Calculated properties

Task: estimate the r2SCAN+rVV10 result for orthorhombic AuHgTeI in Pbcm, orthorhombic.
Answer: net moment 0.0 μB/atom

Task: estimate the DFT-r2SCAN result for hexagonal Ga5PtBa5 in P-6m2, hexagonal.
Answer: net moment 0.1 μB/atom